| Compound | Space group | Functional | Result |
|---|---|---|---|
| Sc4TaN5 | Immm | r2SCAN meta-GGA | elongation of the equilibrium morphology 1.01; equilibrium morphology flatness 1.005; mean specific surface energy of the Wulff polyhedron 1.45 J m⁻²; formation energy E<sub>f</sub> of 5 nm NPs -1.879 eV atom⁻¹; equilibrium crystal shape (ECS) sphericity Ψ 0.81 |
| trigonal Ga<sub>2</sub>Ni<sub>4</sub>Ti<sub>3</sub> | P-3m1, trigonal | r2SCAN meta-GGA | elongation of the equilibrium morphology 1.02; equilibrium morphology flatness 1; surface area fraction of the dominant form on the equilibrium crystal shape 16 %; mean specific surface energy of the Wulff polyhedron 2.065 J m⁻²; formation energy E<sub>f</sub> of 5 nm NPs -0.297 eV atom⁻¹; equilibrium crystal shape (ECS) sphericity Ψ 0.97 |
| hexagonal Rh<sub>6</sub>SrSi<sub>4</sub> | P-6m2, hexagonal | r2SCAN meta-GGA | elongation of the equilibrium morphology 1; equilibrium morphology flatness 1.041; surface area fraction of the dominant form on the equilibrium crystal shape 44 %; mean specific surface energy of the Wulff polyhedron 1.84 J m⁻²; formation energy E<sub>f</sub> of 5 nm NPs -0.704 eV atom⁻¹; equilibrium crystal shape (ECS) sphericity Ψ 0.97 |
| orthorhombic Ni<sub>5</sub>Mn<sub>3</sub> | Cmmm, orthorhombic | r2SCAN meta-GGA | elongation of the equilibrium morphology 1.003; equilibrium morphology flatness 1.03; mean specific surface energy of the Wulff polyhedron 2.28 J m⁻²; formation energy E<sub>f</sub> of 5 nm NPs -0.013 eV atom⁻¹; equilibrium crystal shape (ECS) sphericity Ψ 0.95 |
| rhombohedral Y<sub>2</sub>PS | R-3m, rhombohedral | r²SCAN+rVV10 | elongation of the equilibrium morphology 1; equilibrium morphology flatness 1; surface area fraction of the dominant form on the equilibrium crystal shape 100 %; mean specific surface energy of the Wulff polyhedron 0.94 J m⁻²; formation energy E<sub>f</sub> of 5 nm NPs -1.978 eV atom⁻¹; equilibrium crystal shape (ECS) sphericity Ψ 0.81 |
| tetragonal W<sub>2</sub>VO<sub>6</sub> | P4<sub>2</sub>/mnm, tetragonal | r2SCAN meta-GGA | elongation of the equilibrium morphology 1.12; equilibrium morphology flatness 1; mean specific surface energy of the Wulff polyhedron 1.35 J m⁻²; formation energy E<sub>f</sub> of 5 nm NPs -2.192 eV atom⁻¹; relative area of the {001} form in the equilibrium morphology 0.0 % |
| Cu2C3S3 | P-1 | r²SCAN+rVV10 | elongation of the equilibrium morphology 1.05; equilibrium morphology flatness 2.2; surface area fraction of the dominant form on the equilibrium crystal shape 32 %; mean specific surface energy of the Wulff polyhedron 0.49 J m⁻²; formation energy E<sub>f</sub> of 5 nm NPs 0.095 eV atom⁻¹; equilibrium crystal shape (ECS) sphericity Ψ 0.80 |
| monoclinic Bi<sub>5</sub>Se<sub>5</sub>S<sub>2</sub> | C2/m, monoclinic | r²SCAN+rVV10 | elongation of the equilibrium morphology 1.05; equilibrium morphology flatness 1.22; surface area fraction of the dominant form on the equilibrium crystal shape 23 %; mean specific surface energy of the Wulff polyhedron 0.38 J m⁻²; formation energy E<sub>f</sub> of 5 nm NPs -0.285 eV atom⁻¹; equilibrium crystal shape (ECS) sphericity Ψ 0.93 |
| K3Al2As3 | P21/m | r²SCAN+rVV10 | elongation of the equilibrium morphology 1.88; equilibrium morphology flatness 1.09; surface area fraction of the dominant form on the equilibrium crystal shape 27 %; mean specific surface energy of the Wulff polyhedron 0.41 J m⁻²; formation energy E<sub>f</sub> of 5 nm NPs -0.628 eV atom⁻¹; equilibrium crystal shape (ECS) sphericity Ψ 0.877 |
| tetragonal Be<sub>2</sub>GeSiAs<sub>4</sub> | I-4, tetragonal | r²SCAN+rVV10 | elongation of the equilibrium morphology 1.04; equilibrium morphology flatness 1; surface area fraction of the dominant form on the equilibrium crystal shape 33 %; mean specific surface energy of the Wulff polyhedron 1.169 J m⁻²; formation energy E<sub>f</sub> of 5 nm NPs -0.095 eV atom⁻¹; equilibrium crystal shape (ECS) sphericity Ψ 0.96 |
| monoclinic ZnTeO<sub>4</sub> | P2<sub>1</sub>/c, monoclinic | r2SCAN meta-GGA | elongation of the equilibrium morphology 1.54; equilibrium morphology flatness 1.02; surface area fraction of the dominant form on the equilibrium crystal shape 29 %; mean specific surface energy of the Wulff polyhedron 1.127 J m⁻²; formation energy E<sub>f</sub> of 5 nm NPs -1.151 eV atom⁻¹; equilibrium crystal shape (ECS) sphericity Ψ 0.92 |
| hexagonal Zn<sub>3</sub>Cu<sub>2</sub>Ca | P6/mmm, hexagonal | r2SCAN meta-GGA | elongation of the equilibrium morphology 1.27; equilibrium morphology flatness 1; surface area fraction of the dominant form on the equilibrium crystal shape 34 %; mean specific surface energy of the Wulff polyhedron 1.17 J m⁻²; formation energy E<sub>f</sub> of 5 nm NPs -0.092 eV atom⁻¹; equilibrium crystal shape (ECS) sphericity Ψ 0.96 |
| cubic ordered Cd<sub>0.75</sub>Zn<sub>0.25</sub>S | P-43m, cubic | r²SCAN+rVV10 | elongation of the equilibrium morphology 1; equilibrium morphology flatness 1; surface area fraction of the dominant form on the equilibrium crystal shape 98.1 %; mean specific surface energy of the Wulff polyhedron 0.61 J m⁻²; formation energy E<sub>f</sub> of 5 nm NPs -0.709 eV atom⁻¹; equilibrium crystal shape (ECS) sphericity Ψ 0.91 |
| hexagonal Ta<sub>3</sub>Te<sub>4</sub> | P6<sub>3</sub>/m, hexagonal | r2SCAN meta-GGA | elongation of the equilibrium morphology 1.35; equilibrium morphology flatness 1; surface area fraction of the dominant form on the equilibrium crystal shape 49 %; mean specific surface energy of the Wulff polyhedron 0.53 J m⁻²; formation energy E<sub>f</sub> of 5 nm NPs -0.233 eV atom⁻¹; equilibrium crystal shape (ECS) sphericity Ψ 0.93 |
| σ-Pt<sub>4</sub>Ta<sub>11</sub> | - | r2SCAN meta-GGA | elongation of the equilibrium morphology 1.01; equilibrium morphology flatness 1; surface area fraction of the dominant form on the equilibrium crystal shape 25.7 %; mean specific surface energy of the Wulff polyhedron 2.84 J m⁻²; formation energy E<sub>f</sub> of 5 nm NPs -0.100 eV atom⁻¹; equilibrium crystal shape (ECS) sphericity Ψ 0.98 |
| tetragonal GaFe<sub>8</sub> | I4/mmm, tetragonal | r2SCAN meta-GGA | elongation of the equilibrium morphology 1.008; equilibrium morphology flatness 1; mean specific surface energy of the Wulff polyhedron 2.27 J m⁻²; formation energy E<sub>f</sub> of 5 nm NPs 0.168 eV atom⁻¹; equilibrium crystal shape (ECS) sphericity Ψ 0.97 |